Relaxed structures from a DFT study of an adatom of Ni on free-standing monolayer SnS (puckered)

They can include metastable forms and reference structures, such as a clean host or a free molecule. Learned potentials proposed many of the starting structures, and made any amorphous part.

A slab (NiS50Sn50, charge -2, net moment 2 μB), relaxed in HSE06:
101
Lattice="19.8228 0 0 0 22.1929 0 0 0 19" pbc="T T F"
Ni 17.839 19.424 7.234
Sn 16.185 17.655 7.996
Sn 19.493 17.655 7.995
Sn 3.912 17.478 8.441
Sn 11.944 17.479 8.441
Sn 3.967 0.041 8.546
Sn 11.888 0.041 8.546
Sn 0.073 0.232 8.495
Sn 15.783 0.231 8.495
Sn 0.007 13.233 8.548
Sn 15.849 13.233 8.548
Sn 7.928 17.642 8.549
Sn 7.928 -0.001 8.586
S 17.839 15.678 8.582
Sn 0.016 4.529 8.739
Sn 15.839 4.529 8.739
Sn 3.951 13.317 8.721
Sn 11.905 13.317 8.721
Sn 3.996 4.539 8.788
Sn 7.928 4.536 8.818
Sn 11.86 4.539 8.788
Sn 0.011 8.893 8.777
Sn 15.845 8.893 8.777
Sn 7.928 13.069 8.773
S 1.96 20.56 8.753
S 13.896 20.559 8.753
Sn 3.986 8.9 8.852
Sn 7.928 8.937 8.913
Sn 11.869 8.899 8.852
S 2.21 15.561 8.862
S 13.646 15.562 8.862
S 5.937 20.462 8.859
S 9.919 20.462 8.859
S 17.839 20.833 8.913
S 17.839 2.796 9.035
S 17.839 11.484 9.024
S 5.985 15.904 8.976
S 9.871 15.904 8.976
S 2.006 2.797 9.08
S 5.965 2.773 9.103
S 9.89 2.773 9.103
S 13.85 2.797 9.08
S 2.015 11.524 9.105
S 13.841 11.524 9.105
S 1.986 7.148 9.204
S 13.869 7.148 9.204
S 17.839 7.159 9.153
S 5.93 7.141 9.265
S 9.926 7.141 9.265
S 6.003 11.369 9.268
S 9.854 11.37 9.268
S 15.96 18.165 10.613
S 19.718 18.165 10.612
S 3.875 18.18 10.906
S 11.981 18.18 10.906
S 15.881 13.79 11.041
S 19.797 13.79 11.041
S 7.928 18.234 11.03
S 3.954 0.431 11.09
S 7.928 0.396 11.122
S 11.901 0.432 11.09
S 0.02 0.516 11.068
S 15.835 0.516 11.068
Sn 17.839 15.631 11.179
Sn 1.834 19.858 11.213
Sn 14.022 19.859 11.213
S 3.951 4.899 11.323
S 11.904 4.899 11.323
S 15.868 4.914 11.273
S 19.81 4.914 11.273
S 15.867 9.388 11.282
S 19.812 9.389 11.282
S 4.044 13.688 11.269
S 11.812 13.689 11.269
S 7.928 13.779 11.251
Sn 5.867 19.909 11.349
Sn 9.988 19.909 11.349
S 7.928 4.916 11.358
S 3.92 9.347 11.381
S 11.935 9.347 11.381
Sn 2.009 15.472 11.37
Sn 13.847 15.472 11.37
Sn 17.839 19.781 11.353
Sn 17.839 2.186 11.529
S 7.928 9.207 11.464
Sn 5.95 15.507 11.517
Sn 9.906 15.508 11.517
Sn 5.938 2.122 11.567
Sn 9.917 2.122 11.567
Sn 1.991 2.177 11.567
Sn 13.865 2.177 11.566
Sn 1.963 11.141 11.628
Sn 13.892 11.141 11.628
Sn 17.839 11.173 11.56
Sn 1.981 6.632 11.702
Sn 13.874 6.632 11.702
Sn 17.839 6.653 11.661
Sn 5.945 6.643 11.759
Sn 9.911 6.643 11.759
Sn 5.952 11.02 11.766
Sn 9.904 11.02 11.766

A slab (NiS50Sn50), relaxed in r2SCAN+rVV10:
101
Lattice="19.7938 0 0 0 21.7673 0 0 0 19" pbc="T T F"
Sn 7.916 4.344 7.844
Sn 3.949 4.356 7.841
Sn 11.884 4.359 7.841
Sn 15.844 21.707 7.845
Sn 19.786 21.7 7.842
Sn 7.918 21.763 7.848
Sn 15.86 4.378 7.862
Sn 19.77 4.377 7.861
Sn 0.004 8.721 7.862
Sn 3.965 8.714 7.855
Sn 7.916 8.697 7.864
Sn 11.868 8.713 7.855
Sn 15.831 8.72 7.862
Sn 0.004 13.059 7.876
Sn 3.966 13.056 7.865
Sn 7.918 13.061 7.865
Sn 11.869 13.054 7.865
Sn 15.83 13.058 7.876
Sn 3.957 17.402 7.87
Sn 7.919 17.395 7.862
Sn 11.88 17.403 7.872
Sn 15.85 17.396 7.881
Sn 19.777 17.398 7.882
Sn 3.948 21.752 7.864
Sn 11.888 21.756 7.866
S 1.956 2.635 8.268
S 5.929 2.617 8.274
S 9.904 2.619 8.274
S 13.877 2.638 8.267
S 17.815 2.654 8.345
S 1.986 6.989 8.288
S 5.933 6.963 8.288
S 9.9 6.962 8.288
S 13.849 6.988 8.288
S 17.815 6.994 8.303
S 1.984 11.325 8.304
S 5.945 11.321 8.298
S 9.89 11.318 8.298
S 13.85 11.322 8.305
S 17.814 11.327 8.308
S 17.813 15.646 8.328
S 1.981 15.667 8.312
S 5.948 15.664 8.302
S 9.891 15.666 8.303
S 13.853 15.665 8.313
S 17.814 19.936 8.34
S 1.988 19.971 8.279
S 5.934 20.036 8.289
S 9.902 20.037 8.289
S 13.85 19.978 8.282
Ni 17.813 21.501 9.955
S 0.078 0.372 10.401
S 7.917 0.445 10.375
S 15.758 0.381 10.406
S 3.938 0.463 10.387
S 11.895 0.467 10.388
S 0.009 4.834 10.393
S 3.942 4.784 10.378
S 7.915 4.785 10.376
S 11.892 4.784 10.378
S 15.827 4.834 10.393
S 3.969 9.148 10.387
S 7.917 9.131 10.394
S 11.866 9.145 10.388
S 0.006 9.152 10.395
S 15.829 9.151 10.395
S 0.009 13.483 10.411
S 3.97 13.491 10.396
S 7.919 13.49 10.398
S 11.864 13.488 10.396
S 15.825 13.481 10.412
S 0.029 17.807 10.419
S 3.971 17.848 10.396
S 15.804 17.806 10.418
S 7.919 17.859 10.39
S 11.866 17.851 10.399
Sn 5.939 2.173 10.805
Sn 9.893 2.176 10.805
Sn 1.994 2.267 10.796
Sn 13.837 2.273 10.796
Sn 5.936 6.517 10.814
Sn 9.895 6.517 10.814
Sn 1.984 6.556 10.819
Sn 13.85 6.557 10.819
Sn 17.816 6.557 10.833
Sn 1.992 10.88 10.833
Sn 5.945 10.878 10.827
Sn 9.889 10.877 10.827
Sn 13.843 10.878 10.834
Sn 17.814 10.879 10.835
Sn 1.994 15.221 10.843
Sn 5.944 15.231 10.831
Sn 9.892 15.229 10.832
Sn 13.84 15.219 10.844
Sn 1.977 19.608 10.82
Sn 5.938 19.584 10.819
Sn 9.897 19.587 10.82
Sn 13.858 19.608 10.821
Sn 17.813 2.187 10.895
Sn 17.814 15.189 10.852
Sn 17.813 19.303 11.159

A slab (NiS50Sn50), relaxed in HSE06:
101
Lattice="19.8228 0 0 0 22.1929 0 0 0 19" pbc="T T F"
Sn 3.957 4.424 7.878
Sn 7.93 4.412 7.878
Sn 11.902 4.424 7.878
Sn 15.884 4.451 7.905
Sn 19.798 4.451 7.904
Sn 7.929 8.849 7.899
Sn 0.004 8.873 7.905
Sn 3.972 8.867 7.894
Sn 11.887 8.867 7.894
Sn 15.855 8.873 7.905
Sn 0.004 13.296 7.922
Sn 3.972 13.291 7.907
Sn 7.93 13.298 7.906
Sn 11.887 13.291 7.907
Sn 15.855 13.296 7.923
Sn 3.966 17.728 7.919
Sn 7.93 17.718 7.906
Sn 11.894 17.728 7.919
Sn 15.868 17.715 7.94
Sn 19.814 17.715 7.94
Sn 15.869 22.112 7.914
Sn 19.813 22.111 7.914
Sn 3.952 22.158 7.908
Sn 7.93 22.172 7.889
Sn 11.907 22.158 7.908
S 1.96 2.703 8.262
S 5.94 2.683 8.264
S 9.919 2.683 8.264
S 13.899 2.704 8.261
S 17.841 2.729 8.345
S 1.99 7.141 8.28
S 5.944 7.114 8.277
S 9.916 7.115 8.277
S 13.87 7.14 8.281
S 17.841 7.142 8.297
S 1.987 11.558 8.298
S 5.954 11.555 8.289
S 9.906 11.555 8.289
S 13.873 11.558 8.299
S 17.841 11.562 8.304
S 1.986 15.987 8.312
S 5.955 15.985 8.298
S 9.905 15.985 8.298
S 13.873 15.988 8.312
S 17.841 15.967 8.334
S 1.994 20.376 8.286
S 5.943 20.442 8.287
S 9.916 20.442 8.287
S 13.866 20.376 8.286
S 17.841 20.349 8.414
Ni 17.841 21.964 10.019
S 3.949 0.493 10.42
S 7.929 0.47 10.406
S 11.91 0.493 10.42
S 0.013 4.945 10.427
S 3.952 4.892 10.406
S 7.929 4.894 10.401
S 11.907 4.893 10.406
S 15.846 4.945 10.427
S 0.006 9.343 10.429
S 3.976 9.34 10.417
S 7.93 9.324 10.421
S 11.883 9.34 10.418
S 15.853 9.343 10.429
S 0.011 13.758 10.449
S 3.979 13.764 10.429
S 7.93 13.766 10.43
S 11.881 13.764 10.429
S 15.848 13.758 10.449
S 3.984 18.21 10.436
S 7.93 18.221 10.425
S 11.876 18.211 10.437
S 0.09 0.398 10.45
S 15.768 0.4 10.451
S 0.04 18.157 10.47
S 15.819 18.157 10.47
Sn 5.951 2.205 10.787
Sn 9.908 2.205 10.787
Sn 2.002 2.296 10.782
Sn 13.856 2.297 10.781
Sn 5.948 6.627 10.794
Sn 9.911 6.627 10.794
Sn 1.991 6.666 10.803
Sn 13.868 6.666 10.803
Sn 17.841 6.668 10.819
Sn 1.995 11.073 10.818
Sn 5.956 11.071 10.809
Sn 9.903 11.071 10.809
Sn 13.864 11.072 10.818
Sn 17.841 11.072 10.822
Sn 1.999 15.496 10.833
Sn 5.954 15.506 10.817
Sn 9.906 15.507 10.818
Sn 13.86 15.496 10.834
Sn 17.841 15.467 10.847
Sn 1.991 19.966 10.815
Sn 5.951 19.952 10.809
Sn 9.908 19.953 10.809
Sn 13.868 19.966 10.815
Sn 17.84 2.21 10.886
Sn 17.841 19.678 11.122

A slab (NiS50Sn50, charge +2), relaxed in HSE06:
101
Lattice="19.8228 0 0 0 22.1929 0 0 0 19" pbc="T T F"
S 17.84 2.809 7.887
Sn 0.129 4.541 7.869
Sn 15.729 4.542 7.871
Sn 0.145 22.166 7.921
Sn 15.713 22.165 7.921
Sn 7.93 4.431 8.035
S 17.84 20.48 8.019
Sn 4.051 22.132 7.996
Sn 11.807 22.132 7.996
Sn 4.041 4.497 8.051
Sn 11.818 4.497 8.052
Sn 3.98 8.9 8.145
Sn 11.878 8.899 8.146
Sn 15.867 8.911 8.109
Sn 19.814 8.912 8.108
Sn 7.929 8.976 8.14
Sn 7.929 17.611 8.13
Sn 15.862 17.737 8.094
Sn 19.821 17.736 8.092
Sn 7.929 22.117 8.055
Sn 3.918 13.307 8.21
Sn 11.94 13.307 8.21
Sn 15.861 13.297 8.177
Sn 19.82 13.297 8.177
Sn 3.992 17.68 8.153
Sn 11.865 17.681 8.154
Sn 7.929 13.281 8.263
S 5.95 2.72 8.45
S 9.909 2.719 8.45
S 2.038 2.766 8.376
S 13.821 2.766 8.377
S 17.841 7.121 8.429
S 2.069 20.385 8.386
S 13.789 20.385 8.388
S 1.938 7.109 8.478
S 13.92 7.109 8.479
S 5.985 7.221 8.526
S 9.873 7.22 8.527
S 5.974 20.386 8.48
S 9.885 20.386 8.481
S 1.961 11.537 8.597
S 5.858 11.53 8.611
S 10 11.53 8.611
S 13.898 11.536 8.598
S 17.84 11.559 8.559
S 5.972 15.861 8.576
S 9.886 15.861 8.576
S 1.936 16.033 8.607
S 13.922 16.034 8.608
S 17.841 16.022 8.558
Sn 17.841 2.87 10.346
S 0.158 0.361 10.502
S 15.702 0.359 10.502
S 3.965 0.487 10.516
S 11.893 0.487 10.517
S 16.035 4.647 10.491
S 19.646 4.647 10.489
Sn 17.843 20.135 10.494
S 7.929 0.478 10.577
S 7.929 4.88 10.575
S 4.009 5.014 10.601
S 11.85 5.013 10.601
S 7.929 18.166 10.644
S 15.957 18.483 10.615
S 19.726 18.479 10.614
S 3.856 9.197 10.724
S 12.002 9.196 10.725
S 15.897 9.31 10.657
S 19.783 9.311 10.656
S 7.929 9.431 10.706
S 3.911 13.799 10.749
S 11.947 13.799 10.749
S 15.874 13.768 10.711
S 19.806 13.769 10.711
S 3.987 18.194 10.651
S 11.87 18.194 10.652
S 7.929 13.645 10.805
Ni 17.842 0.449 10.887
Sn 2.037 2.269 10.91
Sn 13.823 2.267 10.91
Sn 17.841 6.625 10.927
Sn 5.966 2.198 10.975
Sn 9.892 2.198 10.975
Sn 6.032 6.651 11.044
Sn 9.826 6.65 11.045
Sn 2.211 6.895 10.992
Sn 13.647 6.894 10.994
Sn 5.961 19.912 11.023
Sn 9.896 19.912 11.024
Sn 2.029 20.107 10.961
Sn 13.829 20.11 10.963
Sn 1.919 11.043 11.111
Sn 13.939 11.043 11.111
Sn 5.936 11.099 11.123
Sn 9.923 11.099 11.123
Sn 17.84 11.084 11.088
Sn 1.958 15.522 11.131
Sn 5.938 15.498 11.115
Sn 9.919 15.498 11.116
Sn 13.9 15.521 11.131
Sn 17.84 15.509 11.087

A slab (NiS50Sn50, charge +2), relaxed in HSE06:
101
Lattice="19.8228 0 0 0 22.1929 0 0 0 19" pbc="T T F"
Sn -0.001 0.07 7.809
Sn 4.121 0.093 7.819
Sn 15.704 0.088 7.82
Sn 11.824 0.049 7.936
Sn 8.003 0.056 7.939
S 2.069 20.499 7.914
S 17.752 20.497 7.921
Sn 3.994 17.647 7.999
Sn 15.829 17.641 7.997
Sn -0.001 4.463 8.112
Sn 3.927 4.478 8.088
Sn 7.918 4.505 8.105
Sn 11.909 4.506 8.107
Sn 15.895 4.477 8.089
Sn 7.943 17.646 8.05
Sn 11.88 17.645 8.051
Sn -0.001 8.871 8.213
Sn 3.936 8.869 8.227
Sn 15.887 8.87 8.228
Sn 3.977 13.225 8.227
Sn 7.93 13.208 8.218
Sn 11.89 13.207 8.218
Sn 15.844 13.222 8.227
Sn 0.001 13.295 8.238
Sn -0.001 17.776 8.202
Sn 7.927 8.816 8.253
Sn 11.895 8.816 8.256
S 6.036 20.525 8.312
S 13.791 20.519 8.313
S 1.969 2.667 8.427
S 5.889 2.693 8.413
S 13.932 2.693 8.414
S 17.852 2.667 8.428
S 9.911 20.486 8.4
S 9.914 2.807 8.452
S 9.911 15.919 8.523
S 2.006 16.009 8.539
S 17.817 16.003 8.539
S 9.908 6.976 8.614
S 1.963 7.104 8.59
S 5.924 7.107 8.593
S 13.9 7.111 8.595
S 17.858 7.104 8.592
S 5.964 11.457 8.637
S 13.853 11.453 8.637
S 5.934 15.97 8.566
S 13.887 15.966 8.564
S 1.969 11.54 8.654
S 9.91 11.497 8.664
S 17.855 11.541 8.654
S 3.847 0.251 10.432
S 15.968 0.259 10.432
S 0 0.384 10.443
Sn 2.348 20.28 10.373
Sn 17.476 20.262 10.38
S 7.95 0.566 10.489
S 11.88 0.556 10.486
S 7.952 18.26 10.547
S 11.871 18.259 10.548
S 4.006 18.466 10.516
S 15.813 18.453 10.516
S 3.923 4.844 10.639
S 15.899 4.841 10.64
S -0.001 4.801 10.661
S 7.832 4.769 10.688
S 11.988 4.781 10.687
S 3.974 13.756 10.739
S 7.922 13.766 10.74
S 11.898 13.765 10.74
S 15.846 13.751 10.739
S 19.812 18.29 10.713
S 7.944 9.228 10.79
S 11.873 9.222 10.794
S 0 9.297 10.755
S 3.948 9.286 10.771
S 15.875 9.29 10.772
S 0.001 13.885 10.755
Sn 2.03 2.153 10.926
Sn 17.792 2.154 10.928
Sn 6.069 2.338 10.913
Sn 13.777 2.308 10.912
Sn 9.912 19.983 10.934
Sn 6.113 20.122 10.867
Sn 13.713 20.117 10.869
Sn 9.919 2.271 10.974
Ni 0.001 20.459 10.97
Sn 9.917 6.51 11.116
Sn 1.948 6.58 11.104
Sn 5.878 6.594 11.109
Sn 13.946 6.593 11.11
Sn 17.873 6.578 11.105
Sn 5.952 15.467 11.104
Sn 9.91 15.513 11.072
Sn 13.869 15.465 11.103
Sn 2.012 15.585 11.087
Sn 17.808 15.582 11.087
Sn 1.974 11.036 11.179
Sn 5.949 10.999 11.167
Sn 9.909 10.978 11.191
Sn 13.872 10.996 11.167
Sn 17.849 11.038 11.179

A slab (NiS50Sn50, charge +1, net moment 1 μB), relaxed in HSE06:
101
Lattice="19.8228 0 0 0 22.1929 0 0 0 19" pbc="T T F"
Sn 0.03 4.481 7.947
Sn 15.829 4.48 7.947
Sn 3.988 8.84 7.936
Sn 7.929 8.85 7.936
Sn 11.871 8.84 7.936
Sn 0.028 8.899 7.908
Sn 15.831 8.9 7.908
Sn 7.929 13.246 7.948
Sn 0.01 13.286 7.925
Sn 3.975 13.272 7.935
Sn 11.884 13.272 7.935
Sn 15.849 13.286 7.925
Sn 3.976 4.424 7.99
Sn 7.929 4.395 7.974
Sn 11.883 4.425 7.99
Sn 0.009 17.698 7.972
Sn 3.984 17.692 7.965
Sn 7.929 17.682 7.959
Sn 11.875 17.692 7.965
Sn 15.85 17.698 7.972
Sn 3.972 22.165 8.011
Sn 7.93 22.167 8.003
Sn 11.887 22.166 8.011
Sn 0.019 22.11 8.081
Sn 15.84 22.11 8.081
S 1.976 7.107 8.345
S 13.883 7.108 8.345
S 17.841 7.178 8.287
S 1.986 11.539 8.325
S 5.933 11.51 8.338
S 9.926 11.51 8.338
S 13.873 11.539 8.325
S 17.841 11.544 8.3
S 5.963 15.939 8.345
S 9.896 15.939 8.346
S 1.989 15.963 8.35
S 13.87 15.962 8.35
S 1.963 2.722 8.412
S 5.939 2.677 8.398
S 9.92 2.678 8.397
S 13.895 2.722 8.411
S 5.956 7.112 8.352
S 9.902 7.112 8.352
S 17.841 15.97 8.355
S 2.005 20.387 8.383
S 5.943 20.438 8.39
S 9.916 20.438 8.39
S 13.854 20.387 8.384
S 17.841 20.366 8.413
S 17.841 2.793 8.466
S 15.865 9.352 10.439
S 19.817 9.352 10.439
S 3.956 0.483 10.539
S 7.929 0.456 10.532
S 11.904 0.483 10.539
S 7.93 4.899 10.496
S 3.975 4.953 10.514
S 11.884 4.953 10.514
S 15.905 5.008 10.489
S 19.776 5.008 10.49
S 3.944 9.302 10.47
S 7.929 9.335 10.466
S 11.915 9.303 10.47
S 0.002 13.732 10.457
S 3.968 13.735 10.466
S 7.929 13.702 10.477
S 11.891 13.734 10.466
S 15.857 13.733 10.457
S 3.992 18.149 10.489
S 11.867 18.149 10.489
S 0.023 18.153 10.514
S 7.93 18.173 10.487
S 15.835 18.152 10.515
S 0.158 0.377 10.614
S 15.702 0.379 10.614
Sn 17.841 6.915 10.817
Sn 1.993 11.089 10.85
Sn 13.866 11.089 10.85
Sn 17.841 11.121 10.829
Sn 5.964 2.193 10.923
Sn 9.894 2.193 10.923
Sn 2.038 2.257 10.934
Sn 13.821 2.258 10.934
Sn 5.985 6.659 10.886
Sn 9.874 6.659 10.886
Sn 2.087 6.769 10.872
Sn 13.771 6.77 10.872
Sn 5.949 11.06 10.865
Sn 9.909 11.061 10.865
Sn 1.993 15.47 10.872
Sn 5.956 15.462 10.871
Sn 9.903 15.462 10.871
Sn 13.865 15.469 10.872
Sn 17.841 15.456 10.873
Sn 17.841 19.777 10.911
Sn 2.013 19.909 10.912
Sn 5.953 19.893 10.903
Sn 9.906 19.894 10.903
Sn 13.846 19.909 10.912
Sn 17.839 3.118 10.973
Ni 17.842 0.403 11.092

A slab (NiS50Sn50, charge +1, net moment 1 μB), relaxed in HSE06:
101
Lattice="19.8228 0 0 0 22.1929 0 0 0 19" pbc="T T F"
Sn 0.074 4.528 7.921
Sn 15.783 4.528 7.921
Sn 7.929 4.434 8.01
Sn 3.993 4.469 8.024
Sn 11.865 4.469 8.024
Sn 0.017 8.946 7.991
Sn 3.983 8.892 8.038
Sn 7.929 8.927 8.033
Sn 11.875 8.892 8.038
Sn 15.841 8.946 7.991
Sn 0.006 13.327 8.04
Sn 15.851 13.327 8.04
Sn 0.004 17.741 8.035
Sn 3.987 17.706 8.046
Sn 7.929 17.663 8.029
Sn 11.871 17.706 8.046
Sn 15.854 17.741 8.035
Sn 0.058 22.151 8.046
Sn 3.996 22.152 8.007
Sn 7.929 22.165 8.028
Sn 11.862 22.152 8.007
Sn 15.799 22.151 8.046
Sn 3.959 13.315 8.06
Sn 7.929 13.28 8.092
Sn 11.899 13.315 8.06
S 17.84 2.825 8.241
S 17.84 7.21 8.336
S 17.84 20.425 8.289
S 5.942 2.717 8.42
S 9.915 2.716 8.42
S 1.99 2.763 8.409
S 13.868 2.762 8.409
S 1.959 7.134 8.399
S 13.899 7.135 8.399
S 5.966 7.182 8.428
S 9.892 7.182 8.428
S 1.978 11.573 8.444
S 13.88 11.573 8.444
S 17.84 11.581 8.408
S 5.965 15.923 8.444
S 9.893 15.923 8.444
S 17.84 16.01 8.444
S 2.033 20.39 8.391
S 5.96 20.43 8.422
S 9.898 20.43 8.422
S 13.825 20.39 8.391
S 5.906 11.539 8.464
S 9.952 11.539 8.464
S 1.971 16.005 8.454
S 13.887 16.005 8.454
S 3.97 0.487 10.53
S 11.888 0.487 10.53
S 7.929 4.918 10.537
S 15.957 4.934 10.497
S 19.724 4.934 10.497
S 15.873 9.369 10.529
S 19.807 9.369 10.529
S 7.929 18.184 10.548
S 0.184 0.357 10.582
S 15.674 0.356 10.582
S 7.929 0.484 10.552
S 3.986 4.999 10.555
S 11.872 4.999 10.555
S 3.91 9.289 10.587
S 11.947 9.289 10.587
S 7.929 9.389 10.576
S 7.929 13.709 10.621
S 3.945 13.785 10.591
S 11.912 13.785 10.591
S 15.864 13.778 10.571
S 19.817 13.778 10.571
S 3.993 18.18 10.557
S 11.865 18.18 10.556
S 15.878 18.284 10.567
S 19.802 18.285 10.567
Sn 17.84 3.058 10.74
Sn 17.84 19.949 10.797
Sn 2.02 2.225 10.934
Sn 5.96 2.209 10.941
Sn 9.898 2.209 10.941
Sn 13.838 2.225 10.934
Sn 2.105 6.798 10.914
Sn 13.754 6.797 10.914
Sn 17.84 6.863 10.857
Sn 17.84 11.139 10.933
Sn 5.952 19.912 10.948
Sn 9.906 19.912 10.948
Sn 2.004 20.016 10.942
Sn 13.853 20.016 10.942
Sn 5.997 6.681 10.953
Sn 9.861 6.681 10.953
Sn 1.968 11.1 10.962
Sn 5.932 11.083 10.983
Sn 9.926 11.083 10.983
Sn 13.89 11.1 10.962
Sn 1.982 15.523 10.977
Sn 5.952 15.502 10.977
Sn 9.906 15.502 10.977
Sn 13.876 15.523 10.977
Sn 17.84 15.516 10.965
Ni 17.84 0.453 11.079

A slab (NiS50Sn50), relaxed in HSE06:
101
Lattice="19.8228 0 0 0 22.1929 0 0 0 19" pbc="T T F"
Ni 17.832 19.072 7.535
Sn 0.077 0.118 8.39
Sn 15.787 0.117 8.39
Sn 3.951 13.283 8.434
Sn 7.93 13.307 8.429
Sn 11.91 13.281 8.434
Sn 16.047 17.601 8.377
Sn 19.63 17.61 8.368
Sn 3.922 17.733 8.371
Sn 7.93 17.731 8.373
Sn 11.936 17.741 8.373
Sn 3.969 22.186 8.396
Sn 7.93 22.178 8.399
Sn 11.894 22.186 8.398
Sn 7.931 4.433 8.458
Sn 0.013 4.473 8.472
Sn 3.988 4.454 8.46
Sn 11.874 4.454 8.461
Sn 15.85 4.473 8.472
Sn 0.009 8.865 8.499
Sn 3.978 8.866 8.481
Sn 7.931 8.866 8.465
Sn 11.885 8.865 8.482
Sn 15.854 8.864 8.499
Sn -0.001 13.245 8.487
Sn 15.864 13.244 8.487
S 1.974 20.468 8.74
S 13.889 20.467 8.742
S 2 2.734 8.847
S 5.951 2.694 8.825
S 9.911 2.693 8.825
S 13.862 2.734 8.847
S 17.843 2.735 8.823
S 5.946 11.575 8.837
S 9.917 11.575 8.837
S 1.92 16.004 8.75
S 5.929 16.011 8.767
S 9.934 16.013 8.767
S 13.94 16.007 8.751
S 5.944 20.439 8.759
S 9.918 20.439 8.759
S 17.843 20.694 8.832
S 1.994 7.131 8.875
S 5.963 7.13 8.865
S 9.899 7.129 8.865
S 13.868 7.13 8.875
S 17.842 7.13 8.886
S 2 11.523 8.877
S 13.862 11.522 8.877
S 17.842 11.514 8.889
S 17.841 15.756 8.947
S 19.786 18.217 10.85
S 3.965 0.449 10.925
S 7.931 0.437 10.926
S 11.897 0.449 10.927
S 0.022 0.512 10.927
S 15.841 0.512 10.927
S 3.955 13.821 10.941
S 7.932 13.826 10.938
S 11.908 13.824 10.941
S 3.936 18.227 10.887
S 7.931 18.224 10.89
S 11.925 18.228 10.89
S 15.897 18.217 10.855
S 0.011 4.911 11.001
S 3.986 4.912 10.987
S 7.931 4.888 10.983
S 11.876 4.911 10.988
S 15.852 4.91 11.002
S 0.014 9.332 11.025
S 3.996 9.337 11.001
S 11.867 9.335 11.002
S 15.847 9.332 11.026
S 7.932 9.375 10.983
S 0.038 13.716 11.017
S 15.824 13.717 11.017
Sn 1.951 19.964 11.247
Sn 5.95 2.173 11.335
Sn 9.91 2.174 11.335
Sn 17.843 2.229 11.336
Sn 1.971 15.55 11.288
Sn 13.892 15.55 11.29
Sn 5.942 15.561 11.295
Sn 9.919 15.562 11.294
Sn 17.843 19.919 11.332
Sn 5.937 19.953 11.277
Sn 9.923 19.954 11.278
Sn 13.909 19.966 11.25
Sn 2.006 2.21 11.362
Sn 13.857 2.21 11.361
Sn 2.003 6.639 11.393
Sn 5.964 6.637 11.385
Sn 9.898 6.636 11.385
Sn 13.859 6.639 11.393
Sn 17.843 6.637 11.402
Sn 17.843 11.048 11.412
Sn 2.005 11.069 11.401
Sn 5.953 11.102 11.361
Sn 9.909 11.101 11.361
Sn 13.857 11.067 11.401
Sn 17.843 15.379 11.465

A slab (NiS50Sn50), relaxed in HSE06:
101
Lattice="19.8228 0 0 0 22.1929 0 0 0 19" pbc="T T F"
Sn 3.961 -0.002 8.049
Sn 7.929 0.005 8.036
Sn 11.898 -0.002 8.049
Sn 3.946 4.422 8.037
Sn 7.929 4.433 8.017
Sn 11.911 4.422 8.037
Sn 0.016 4.488 8.013
Sn 15.843 4.488 8.013
Sn 0.007 8.897 7.996
Sn 3.983 8.893 7.987
Sn 7.929 8.873 7.994
Sn 11.876 8.893 7.987
Sn 15.851 8.897 7.996
Sn 0.001 13.323 8.005
Sn 3.967 13.315 7.999
Sn 7.929 13.313 7.99
Sn 11.891 13.315 7.999
Sn 15.857 13.323 8.004
Sn 3.976 17.733 8.013
Sn 7.929 17.718 7.997
Sn 11.882 17.734 8.013
Sn 0.013 17.756 8.029
Sn 15.846 17.757 8.03
Sn 15.883 22.148 8.176
Sn 19.797 22.148 8.177
S 5.941 2.705 8.42
S 9.917 2.705 8.421
S 5.946 7.14 8.385
S 9.913 7.14 8.385
S 1.995 7.168 8.385
S 13.863 7.168 8.386
S 17.841 7.157 8.386
S 1.975 11.581 8.384
S 5.945 11.573 8.381
S 9.913 11.574 8.381
S 13.884 11.581 8.384
S 17.841 11.584 8.386
S 1.998 15.997 8.405
S 5.96 15.979 8.379
S 9.899 15.979 8.379
S 13.86 15.998 8.405
S 17.841 16.035 8.411
S 17.84 20.299 8.388
S 2.004 20.426 8.425
S 13.854 20.425 8.426
S 5.95 20.466 8.418
S 9.909 20.466 8.418
S 1.951 2.701 8.451
S 13.907 2.702 8.451
S 17.841 2.803 8.459
S 3.964 4.945 10.549
S 7.929 4.932 10.534
S 11.895 4.946 10.549
S 0.018 4.997 10.537
S 15.839 4.997 10.537
S 0 9.369 10.518
S 3.967 9.37 10.511
S 7.93 9.363 10.512
S 11.891 9.37 10.51
S 15.859 9.37 10.518
S 0.001 13.792 10.528
S 3.972 13.777 10.524
S 7.929 13.772 10.513
S 11.887 13.778 10.524
S 15.857 13.791 10.528
S 4.006 18.19 10.527
S 7.929 18.201 10.52
S 11.852 18.189 10.527
S 3.962 0.5 10.573
S 7.93 0.495 10.558
S 11.897 0.5 10.573
S 0.044 18.198 10.571
S 15.815 18.199 10.572
S 0.146 0.321 10.712
S 15.712 0.322 10.711
Sn 5.956 2.226 10.943
Sn 9.903 2.227 10.943
Sn 2.02 6.725 10.911
Sn 5.955 6.675 10.91
Sn 9.903 6.675 10.91
Sn 13.838 6.726 10.911
Sn 17.84 6.743 10.912
Sn 1.99 11.106 10.905
Sn 5.954 11.106 10.902
Sn 9.904 11.106 10.902
Sn 13.867 11.106 10.904
Sn 17.841 11.11 10.905
Sn 1.999 15.519 10.922
Sn 5.953 15.519 10.905
Sn 9.905 15.519 10.905
Sn 13.86 15.519 10.922
Sn 17.84 15.513 10.925
Sn 17.842 19.813 10.915
Sn 5.954 19.928 10.929
Sn 9.905 19.928 10.929
Ni 17.841 0.204 10.95
Sn 2 2.245 10.975
Sn 13.858 2.245 10.974
Sn 17.841 2.668 11.013
Sn 2.007 19.976 10.956
Sn 13.851 19.977 10.957
